PtIr₂La₆ [P3̄1m] by r²SCAN (remark: metallic, and in good metals electrons carry most of the heat) → B/G 3.24, longitudinal wave speed c_L 3.13 km/s, shear wave velocity 1.46 km/s, mean sound velocity v_m 1.65 km/s, Debye temperature (Θ_D) 152 K, minimal lattice thermal conductivity (k_min) 0.32 W/mK
Hg₂La [P6/mmm] by r²SCAN (remark: metallic, and in good metals electrons carry most of the heat) → B/G 2.30, longitudinal wave speed c_L 2.84 km/s, shear wave velocity 1.49 km/s, mean sound velocity v_m 1.67 km/s, Debye temperature (Θ_D) 166 K, minimal lattice thermal conductivity (k_min) 0.36 W/mK
Zr3PdPt2ZnAl2 [Amm2] by r²SCAN (remark: metallic, and in good metals electrons carry most of the heat) → B/G 3.30, longitudinal wave speed c_L 4.86 km/s, shear wave velocity 2.26 km/s, mean sound velocity v_m 2.54 km/s, Debye temperature (Θ_D) 291 K, minimal lattice thermal conductivity (k_min) 0.77 W/mK
Ru₃CrTi₄ [P4/mmm] by r²SCAN (remark: metallic, and in good metals electrons carry most of the heat) → B/G 1.87, longitudinal wave speed c_L 6.54 km/s, shear wave velocity 3.65 km/s, mean sound velocity v_m 4.06 km/s, Debye temperature (Θ_D) 497 K, minimal lattice thermal conductivity (k_min) 1.3 W/mK
KAsSe2 [Cc] by r2SCAN+rVV10 → B/G 1.59, longitudinal wave speed c_L 2.70 km/s, shear wave velocity 1.58 km/s, mean sound velocity v_m 1.75 km/s, Debye temperature (Θ_D) 167 K, minimal lattice thermal conductivity (k_min) 0.34 W/mK
rubidium lithium sulfate (RbLiSO₄) [P2₁/c] by r²SCAN → B/G 2.42, longitudinal wave speed c_L 4.23 km/s, shear wave velocity 2.18 km/s, mean sound velocity v_m 2.45 km/s, Debye temperature (Θ_D) 295 K, minimal lattice thermal conductivity (k_min) 0.79 W/mK
C₁₆H₁₆CuN₂O₅ [P1̄] by r2SCAN+rVV10 → B/G 2.41, longitudinal wave speed c_L 3.71 km/s, shear wave velocity 1.92 km/s, mean sound velocity v_m 2.15 km/s, Debye temperature (Θ_D) 304 K, minimal lattice thermal conductivity (k_min) 0.95 W/mK
Sr2Pd2In3 [C2/m] by r²SCAN (remark: metallic, and in good metals electrons carry most of the heat) → B/G 2.20, longitudinal wave speed c_L 3.59 km/s, shear wave velocity 1.91 km/s, mean sound velocity v_m 2.14 km/s, Debye temperature (Θ_D) 217 K, minimal lattice thermal conductivity (k_min) 0.48 W/mK
Zr2PdGa8 [P4/mmm] by r²SCAN (remark: metallic, and in good metals electrons carry most of the heat) → B/G 2.58, longitudinal wave speed c_L 4.65 km/s, shear wave velocity 2.35 km/s, mean sound velocity v_m 2.63 km/s, Debye temperature (Θ_D) 304 K, minimal lattice thermal conductivity (k_min) 0.78 W/mK
Pd₂Mg₈Si [C2/m] by r²SCAN (remark: metallic, and in good metals electrons carry most of the heat) → B/G 2.17, longitudinal wave speed c_L 5.18 km/s, shear wave velocity 2.77 km/s, mean sound velocity v_m 3.09 km/s, Debye temperature (Θ_D) 344 K, minimal lattice thermal conductivity (k_min) 0.83 W/mK
BaNiIrO6 [P312] by r2SCAN+U → B/G 2.53, longitudinal wave speed c_L 5.05 km/s, shear wave velocity 2.57 km/s, mean sound velocity v_m 2.88 km/s, Debye temperature (Θ_D) 354 K, minimal lattice thermal conductivity (k_min) 0.97 W/mK
Hf7SiO16 [P-1] by r²SCAN → B/G 2.07, longitudinal wave speed c_L 5.34 km/s, shear wave velocity 2.89 km/s, mean sound velocity v_m 3.23 km/s, Debye temperature (Θ_D) 429 K, minimal lattice thermal conductivity (k_min) 1.2 W/mK
NiCuAg₂F₆ [P2₁/c] by r2SCAN+U → B/G 3.32, longitudinal wave speed c_L 4.38 km/s, shear wave velocity 2.03 km/s, mean sound velocity v_m 2.29 km/s, Debye temperature (Θ_D) 295 K, minimal lattice thermal conductivity (k_min) 0.88 W/mK
Ni₂USi₂ [I4/mmm] by r²SCAN (remark: metallic, and in good metals electrons carry most of the heat) → B/G 1.93, longitudinal wave speed c_L 5.21 km/s, shear wave velocity 2.88 km/s, mean sound velocity v_m 3.21 km/s, Debye temperature (Θ_D) 389 K, minimal lattice thermal conductivity (k_min) 1.0 W/mK
PtPd₂Nb₂ [Immm] by r²SCAN (remark: metallic, and in good metals electrons carry most of the heat) → B/G 2.51, longitudinal wave speed c_L 5.29 km/s, shear wave velocity 2.70 km/s, mean sound velocity v_m 3.02 km/s, Debye temperature (Θ_D) 358 K, minimal lattice thermal conductivity (k_min) 0.94 W/mK
PbWO₆Se [P1̄] by r²SCAN → B/G 2.04, longitudinal wave speed c_L 3.64 km/s, shear wave velocity 1.99 km/s, mean sound velocity v_m 2.21 km/s, Debye temperature (Θ_D) 269 K, minimal lattice thermal conductivity (k_min) 0.70 W/mK